Simulation summary

With r2SCAN+rVV10, we obtain for the reaction Y-O + NH3 → Y-NH2 + H-O of one molecule with one Y-O bond in amorphous phase of Y2O3 (at one 2.16 Å bond picked as typical, with the attacked Y bonded to 6 O, and the leaving O to 4 Y at angles of 87°, 100° and 105° to the bond, with the molecule beside it, before it reacts) (remark: a learned potential made the glass; other bonds change too) a Bader charge of the attacked Y of 2.18 e, a Bader charge of the leaving O of -1.45 e, a Bader charge of the molecule's N of -1.46 e and a Bader charge of the transferred H of 0.46 e.